First-principles data

Q: What does r2SCAN+rVV10 give for orthorhombic IrSbS3 (Pnma)?
A: The energy of formation is -0.46 eV/atom.

Task: estimate the DFT (r2SCAN) result for orthorhombic Sr4CuFeO8 (Cmmm).
Answer: density 5.48 g/cm³, cohesive energy 5.04 eV/atom and states at Fermi level 0.084 per eV per atom

Q: What does the study of a defect (r2SCAN+rVV10, against HSE06's band edges) give for hydrogen at an interstitial site in cinnabar-type mercury selenide?
A: The defect's formation energy in mid-gap, under the growth that favours it is 1.20 eV.

Q: What does r2SCAN+U ΔSCF, scaled to measurement give for cubic barium nitridoborate (Ba3B2N4) (Pm-3m)?
A: The estimated energy of Ce³⁺'s lowest 4f-5d absorption is 2.54 eV.

Task: estimate the DFT (r2SCAN) result for orthorhombic Lu2Mg3O6 (Cmc2_1).
Answer: energy of formation -3.27 eV/atom

Q: What does r2SCAN+rVV10 give for monoclinic (H3O)Cd(HCl)I2Cl (C2/m)?
A: The energy of formation is -0.79 eV/atom.

Q: What does r2SCAN, against HSE06's band edges give for a beryllium atom occupying an aluminum lattice site in rhombohedral YAl3S6 (R3)?
A: The defect's donor level, below the conduction-band bottom is 2.28 eV and the defect's acceptor level, above the valence-band top is 0.85 eV.

Q: What does r2SCAN+rVV10 give for monoclinic P15S2 (Pc)?
A: The energy of formation is -0.01 eV/atom.

Task: estimate the r2SCAN+U+rVV10 result for tetragonal copper orthoborate (Cu3(BO3)2) (I-4).
Answer: net moment 0.00 μB/atom

Task: estimate the DFT (r2SCAN) result for rhombohedral BiCu6O8 (R-3).
Answer: energy of formation -0.70 eV/atom

Q: What does r2SCAN+U, scaled to measurement give for scheelite strontium tungstate?
A: The energy of Mn²⁺'s emission from r2SCAN+U is 2.31 eV.

Task: estimate the DFT (r2SCAN) result for a (3 0 1)-oriented cubic Mn15TcN16 surface (Im-3m).
Answer: surface energy 1.29 J/m2

Task: estimate the DFT (r2SCAN) result for a (2 0 -1)-oriented monoclinic La4Be2Al2O11 surface (C2).
Answer: surface energy 1.12 J/m2

Q: What does DFT (r2SCAN) give for orthorhombic NiIn3 (Pnma)?
A: The energy of formation is -0.10 eV/atom.

Task: estimate the hybrid DFT (HSE06) result for tetragonal manganese tantalate (MnTa2O6) (P4_2/mnm).
Answer: largest atomic moment 4.22 μB, magnetisation 0.00 T and lead of parallel spins over the best other order -4 meV per magnetic atom

Task: estimate the DFT (PBEsol) result for interstitial H in Cd2ZnBeTe4 (I-4).
Answer: volume that one added H atom takes up 1.4 Å³ and change of the cell's net moment with one H atom added 0.00 μB

Q: What does DFT (r2SCAN) give for a (1 0 0)-oriented cubic PdAsS surface (P2_13)?
A: The adsorption energy of H by r2SCAN is 0.03 eV, the adsorption energy of CO by r2SCAN is -0.34 eV and the adsorption energy of H less that of CO by r2SCAN is 0.37 eV.

Task: estimate the r2SCAN+rVV10 result for Mg12Zn3RhTe16 (I-43m).
Answer: net moment 0.00 μB/atom

Task: estimate the DD-RSH-CAM with spin-orbit coupling result for orthorhombic Ac3AlTe6 (P2_12_12).
Answer: calculated excess of the least direct gap over the band gap by DD-RSH-CAM 0.00 eV

Task: estimate the hybrid DFT (HSE06) result for orthorhombic TlOCN (Ima2).
Answer: calculated band gap 3.41 eV

Task: estimate the hybrid DFT (HSE06) result for rhombohedral KIn(SH)3 (R-3).
Answer: calculated least direct gap 3.95 eV and calculated band gap with spin-orbit coupling 3.73 eV

Q: What does DFT (r2SCAN) give for hexagonal Ti5Sn4 (P6_3/mcm)?
A: The shear modulus is 69 GPa and the Young's modulus is 171 GPa.

Task: estimate the DFT (r2SCAN) result for tetragonal cesium azide.
Answer: shear modulus 6 GPa and Young's modulus 17 GPa

Task: estimate the r2SCAN+U+rVV10 result for Cr4O5F2 (P1).
Answer: largest atomic moment 2.40 μB, magnetisation 0.00 T and lead of parallel spins over the best other order -38 meV per magnetic atom

Q: What does r2SCAN+rVV10 give for tetragonal Ba4CaSiOTe2 (I4/mcm)?
A: The net moment is 0.00 μB/atom.

Q: What does r2SCAN+rVV10 give for tetragonal La5Sb4Te3 (I4/mmm)?
A: The energy of formation is -1.43 eV/atom.

Q: What does the study of doping limits (r2SCAN, against HSE06's band edges) give for monoclinic LiAgCd2Ga2S6 (Pc)?
A: The p-type doping limit above the valence-band top is 0.89 eV, the n-type doping limit below the conduction-band bottom is 0.66 eV and the lower doping limit is 0.66 eV.

Task: estimate the DFT (r2SCAN) result for a (0 1 -1)-oriented triclinic K5NaLiAl3Ge2O12 surface (P1) (remark: perhaps lowered by a distortion).
Answer: surface energy 0.91 J/m2

Q: What does r2SCAN+rVV10 give for tetragonal Cs2K2Mg3F10 (I4/mmm)?
A: The shear modulus is 32 GPa and the Young's modulus is 80 GPa.

Q: What does DFT (r2SCAN) give for cubic ZrPtGe (F-43m)?
A: The energy of formation is -1.12 eV/atom.

Q: What does r2SCAN+rVV10 give for zircon-type scandium arsenate?
A: The shear modulus is 79 GPa and the Young's modulus is 204 GPa.

Q: What does hybrid DFT (HSE06) give for triclinic Mn11GaGe11BO36 (P1)?
A: The density is 4.92 g/cm³ and the energy above competing phases is 25 meV/atom.